| Compound | Space group | Case | Method | Remark | E_surf [J/m2] |
|---|---|---|---|---|---|
| ordered Hf0.75Ti0.25N(1 0 0) surface | I4/mmm, tetragonal | - | DFT-PBEsol | - | 1.62 |
| Tl4SrTe3 | I4/mcm | (001) surface | DFT (r2SCAN) | may be polar | 0.43 |
| GeO2(0 1 1) surface | Pmn2_1, orthorhombic | - | DFT (r2SCAN) | may be polar | 1.29 |
| GaWN3(1 0 0) surface | Cc, monoclinic | - | DFT (r2SCAN) | may be polar | 1.47 |
| Tl2PdAs4Se8(1 0 -2) surface | P-1, triclinic | - | r2SCAN+rVV10 | - | 0.21 |
| ordered Hg0.5Zn0.5SiAs2(0 0 1) surface | I-42m, tetragonal | - | DFT (r2SCAN) | - | 0.48 |
| Re3C(10-17) surface | R-3c, rhombohedral | - | DFT (r2SCAN) | - | 2.85 |
| Sn2P2S6 | R-3 | (0001) surface | r2SCAN+rVV10 | - | 0.12 |
| Cu2SbTeSe2(1 2 1) surface | Imm2, orthorhombic | - | DFT (r2SCAN) | - | 0.15 |
| Cu2Hg3Ga2S2Cl6(0 0 1) surface | P-1, triclinic | - | DFT (r2SCAN) | - | 0.04 |
| BaCu2Zn9(0 0 1) surface | I4_1/amd, tetragonal | - | DFT (r2SCAN) | - | 1.09 |
| Pd5P8S2(1 0 0) surface | P2_1/c, monoclinic | - | r2SCAN+rVV10 | - | 0.25 |
| ZnGa2Te2Se2(0 0 1) surface | C2, monoclinic | - | r2SCAN+rVV10 | - | 0.57 |
| GeSbSe | C2/m | (100) surface | r2SCAN+rVV10 | - | 0.19 |
| Ag2Sn2Te3(1 1 -1) surface | P2_1/c, monoclinic | - | r2SCAN+rVV10 | perhaps lowered by a distortion | 0.34 |
| Sc3TiN3(1 0 1) surface | Cm, monoclinic | - | DFT (r2SCAN) | - | 1.55 |
| Bi2Ti2O7(2-1-11) surface | P3_2, trigonal | - | DFT (r2SCAN) | - | 0.84 |
| NaMg4Ag3Sb4(1 0 0) surface | P-43m, cubic | - | r2SCAN+rVV10 | - | 0.67 |
| ZrSn2Se4(2 0 -3) surface | C2/m, monoclinic | - | r2SCAN+rVV10 | - | 0.17 |
| Sc2Os3Al | P63/mmc | (10-12) surface | DFT (r2SCAN) | - | 2.16 |
| K4NaAlP2 | Ibam | (010) surface | DFT (r2SCAN) | - | 0.08 |
| KNaGa2BiSb7(0 0 1) surface | Pmn2_1, orthorhombic | - | r2SCAN+rVV10 | - | 0.49 |
| KNa3InGa3BiSb15(1 0 3) surface | Pm, monoclinic | - | r2SCAN+rVV10 | may be polar | 0.56 |
| Li2In3Ge3(1 0 5) surface | I-4m2, tetragonal | - | DFT-PBEsol | - | 0.65 |